{"formula": "HfF4(-111)", "case": "top Hf atom (originally bonded to 6 F) carrying 1 NMe2 (the surface has 1 F fewer), 1.78 nm² cell", "xc": "r2SCAN+rVV10", "Bader charge of the Hf atom [e]": 2.75, "total Bader charge of the ligands [e]": -0.44, "outward displacement of the Hf atom [Å]": 0.03, "length of the Hf atom's shortest bond to the surface [Å]": 2.09, "number of the Hf atom's remaining bonds to the surface": 4}
{"formula": "Cl-terminated m-HfO2(-111) (9.2 Cl nm⁻²)", "case": "top Hf atom (originally bonded to 4 O and 3 Cl) carrying 2 CNCH3, 1.31 nm² surface cell", "xc": "r2SCAN+rVV10", "remark": "a state may be metastable; includes the strain of a crowded layer", "Bader charge of the Hf atom [e]": 2.53, "total Bader charge of the ligands [e]": 0.18, "outward displacement of the Hf atom [Å]": 2.66, "length of the Hf atom's shortest bond to the surface [Å]": 2.02, "number of the Hf atom's remaining bonds to the surface": 4}
{"formula": "BiSbTe3", "sg": "P2/m, monoclinic", "case": "substitutional hafnium impurity at the antimony site (Hf_Sb), chemically ordered alloy", "xc": "r2SCAN+rVV10", "Bader charge of the Hf atom (defect charge +1) [e]": 1.84}
{"formula": "F-covered monoclinic HfO2(-111), 18.3 F atoms/nm²", "case": "top Hf atom (originally bonded to 6 F; already out on the surface, 6.3 Å from its lattice site) carrying 3 OCH3 (the surface has 3 F fewer), 1.31 nm² supercell with the surface rebuilt", "xc": "r2SCAN+rVV10", "remark": "includes a rearrangement of the surface; the surface has many rebuilt forms, and lower ones may exist; the surface is metastable, as it has a lower form", "Bader charge of the Hf atom [e]": 2.75, "total Bader charge of the ligands [e]": -1.80, "outward displacement of the Hf atom [Å]": -1.30, "length of the Hf atom's shortest bond to the surface [Å]": 2.15, "number of the Hf atom's remaining bonds to the surface": 2}